Simulation summary

compound & space group & functional & net spin moment [μB/atom] \\
\hline
rhombohedral Al1 Fe2 La1 O6 & #146 & DFT (PBEsol) & 0.0 \\